{"formula": "a-SiO₂ (4.1 OH/nm²)", "case": "etch step (*O)2SiF2 + H2S(g) → (*O)SiF2(SH) + *OH (H2S breaking the Si-O back bond; once the site has reacted with 1 HF), at the silicon atom that originally has 1.57 and 1.58 Å Si-F bonds and 1.60 and 1.61 Å Si-O bonds, losing the 1.61 Å bond, 1.45 nm² per cell", "xc": "r2SCAN+rVV10", "remark": "one patch of a glass that a learned potential made; one site of one small amorphous model; the surface is metastable, as it has a lower form", "length of the new Si-S bond in the product [Å]": 2.11, "length of the new O-H bond in the product [Å]": 0.97}